Simulation summary

crystal; symmetry; case; functional; remark; result
antiperovskite InSc3N; -; +1.5% uniaxial strain along [001], other dimensions held; DFT-r2SCAN; -; "avg. NN distance rNN 2.423 Å; minimum distance from Sc to its nearest neighbors 2.232 Å; d_max from Sc to its first coordination shell 2.265 Å"
Na2CoSe2; Ibam; spins up-up-down; DFT-PBEsol; -; avg. NN distance rNN 2.594 Å
Cr3Ta2; I4/mmm, tetragonal; on the lattice of V2Cr3; DFT-r2SCAN; -; "avg. NN distance rNN 2.453 Å; mean distance between the tantalum site and the 14 closest atoms 2.670 Å"
CoTeCl; P-1, triclinic; on the lattice of CoSeCl; r2SCAN+rVV10; -; "avg. NN distance rNN 2.342 Å; mean distance between the tellurium site and the 3 closest atoms 2.449 Å"
In2S2Te; Immm; on the lattice of Sc2S2Te; DFT-r2SCAN; -; "avg. NN distance rNN 2.638 Å; mean distance between the indium site and the 6 closest atoms 2.689 Å"
Al3Cu3Pd4Ni2; P3m1, trigonal; on the lattice of Ni2Pd4Cu3Sn3; DFT-r2SCAN; -; "avg. NN distance rNN 2.567 Å; average Al-site bond length (first coordination sphere) 2.753 Å"
Ir7Sb; Fm-3m, cubic; on the lattice of Pt7Sb; DFT-r2SCAN; -; "avg. NN distance rNN 2.825 Å; mean distance between the iridium site and the 12 closest atoms 2.825 Å"
TiCu; Pm-3m, cubic; on the lattice of CuZr; DFT-PBEsol; -; "avg. NN distance rNN 2.793 Å; mean distance between the titanium site and the 8 closest atoms 2.793 Å"
Cu2SrO4; I41/a, tetragonal; +2.4% shear strain between [110] and [001]; DFT-r2SCAN; -; "avg. NN distance rNN 1.938 Å; minimum distance from Sr to its nearest neighbors 2.535 Å; d_max from Sr to its first coordination shell 2.615 Å"
Ga2In2Au7; C2/m, monoclinic; -1.5% biaxial strain in the (001) plane, other dimensions held; DFT-PBEsol; -; "avg. NN distance rNN 2.594 Å; minimum distance from Ga to its nearest neighbors 2.529 Å; d_max from Ga to its first coordination shell 2.700 Å"
NiCo5ZrGe6; Cmm2, orthorhombic; +2% biaxial strain in the (010) plane, other dimensions held; DFT-r2SCAN; -; "avg. NN distance rNN 2.479 Å; minimum distance from Ge to its nearest neighbors 2.445 Å; d_max from Ge to its first coordination shell 2.695 Å"
NbTiN; P4/nmm; on the lattice of NbCrN; DFT-r2SCAN; -; "avg. NN distance rNN 2.105 Å; average Ti-site bond length (first coordination sphere) 2.085 Å"
Al10Cu2MoW3; P4/mmm, tetragonal; +1% biaxial strain in the (001) plane, other dimensions held; DFT-r2SCAN; -; "avg. NN distance rNN 2.683 Å; minimum distance from Cu to its nearest neighbors 2.683 Å; d_max from Cu to its first coordination shell 2.725 Å"
hcp nickel; P63/mmc, hexagonal; -3% biaxial strain in the (10-10) plane, other dimensions held; DFT-PBEsol; -; "avg. NN distance rNN 2.370 Å; minimum distance from Ni to its nearest neighbors 2.370 Å; d_max from Ni to its first coordination shell 2.425 Å"
W2Se3I2Br2; P1, triclinic; -; r2SCAN+rVV10; doubtful: the cells may differ in a second way, such as a distortion that only some of them made, so their differences needn't come from the stated change; "avg. NN distance rNN 2.530 Å; mean distance between the selenium site and the 2 closest atoms 2.460 Å"
OsMnBaO6; P312, trigonal; spins 120° spiral; DFT-PBEsol; -; avg. NN distance rNN 1.973 Å
Ga3In4P6Sb; R3m, rhombohedral; on the lattice of In4Ga3As6Sb; DFT-r2SCAN; -; "avg. NN distance rNN 2.546 Å; mean distance between the phosphorus site and the 4 closest atoms 2.584 Å"
Cs2CoSeSF; Cm; +2% uniaxial strain along [11-20], other dimensions held; DFT-HSE06; -; "avg. NN distance rNN 2.661 Å; minimum distance from Co to its nearest neighbors 2.403 Å; d_max from Co to its first coordination shell 2.480 Å"
MgZn2Au8; C2/m, monoclinic; on the lattice of Au8Zn2Ga; DFT-PBEsol; doubtful; avg. NN distance rNN 2.717 Å
C14H18Ag2Cl4N2; C2/m, monoclinic; +3% biaxial strain in the (001) plane, other dimensions held; HSE06+D3; -; "avg. NN distance rNN 1.304 Å; minimum distance from N to its nearest neighbors 1.346 Å; d_max from N to its first coordination shell 1.348 Å"
Ga2Au2LuMg2; R-3m, rhombohedral; on the lattice of Mg2ScAu2Ga2; DFT-r2SCAN; -; "avg. NN distance rNN 2.684 Å; mean distance between the lutetium site and the 14 closest atoms 3.046 Å"
CrLuB4; Cmmm, orthorhombic; on the lattice of ScCrB4; DFT-r2SCAN; -; "avg. NN distance rNN 1.930 Å; mean distance between the lutetium site and the 14 closest atoms 2.601 Å"
MoSnS4; -; freestanding sheet, +0.8% biaxial strain in its plane; DFT-r2SCAN; -; "avg. NN distance rNN 2.447 Å; height difference Δz between the highest and lowest atoms 3.152 Å; minimum distance from Sn to its nearest neighbors 2.594 Å; d_max from Sn to its first coordination shell 2.737 Å"
W2MoGe; Ama2, orthorhombic; on the lattice of MoCr2Ge; DFT-r2SCAN; -; "avg. NN distance rNN 2.411 Å; mean distance between the tungsten site and the 14 closest atoms 2.728 Å"
NiCoHfSi2; Cccm, orthorhombic; +2.4% biaxial strain in the (001) plane, other dimensions held; DFT-r2SCAN; -; "avg. NN distance rNN 2.386 Å; minimum distance from Ni to its nearest neighbors 2.283 Å; d_max from Ni to its first coordination shell 2.283 Å"
TaTiMoPd; P4mm; on the lattice of HfTiMoPd; DFT-r2SCAN; -; "avg. NN distance rNN 2.770 Å; mean distance between the tantalum site and the 14 closest atoms 2.987 Å"
LaGaAsBi; C2221, orthorhombic; on the lattice of LaGaSbBi; DFT-r2SCAN; -; "avg. NN distance rNN 2.948 Å; mean distance between the arsenic site and the 2 closest atoms 2.663 Å"
Al2Ga3InN6; R3, rhombohedral; -3% biaxial strain in the (11-20) plane, other dimensions held; DFT-r2SCAN; -; "avg. NN distance rNN 1.890 Å; minimum distance from In to its nearest neighbors 2.086 Å; d_max from In to its first coordination shell 2.100 Å"
Nb2LaKO6; C2/m, monoclinic; on the lattice of KLaTi2O6; DFT-r2SCAN; -; "avg. NN distance rNN 2.024 Å; mean distance between the niobium site and the 5 closest atoms 1.987 Å"
In2Ga2P3As; Pm; +1.5% biaxial strain in the (001) plane, other dimensions held; DFT-r2SCAN; -; "avg. NN distance rNN 2.454 Å; minimum distance from P to its nearest neighbors 2.383 Å; d_max from P to its first coordination shell 2.575 Å"
Na3Sc3Ga2N6; P-6; +1.6% biaxial strain in the (0001) plane, other dimensions held; DFT-r2SCAN; -; "avg. NN distance rNN 2.018 Å; minimum distance from Ga to its nearest neighbors 1.872 Å; d_max from Ga to its first coordination shell 1.919 Å"
Sn2Sc6C; P-3m1, trigonal; on the lattice of Sc6Sn2O; DFT-r2SCAN; -; "avg. NN distance rNN 2.424 Å; mean distance between the carbon site and the 6 closest atoms 2.213 Å"